HfO2 (Pca21), Zr on Hf's site next to interstitial O, charge +1, spin 1/2, about C1 symmetry, nucleus: O with 2 Hf at 2.06 to 2.10 Å and 1 Zr at 2.18 Å, 3.4 Å from the atom with the most spin / r²SCAN on HSE06 geometries (remark: this charge is never the stable one; the electron may be partly the host's own) / ¹⁷O C_Q 1.67 MHz / Voronoi atomic spin population ρ 0.029 electrons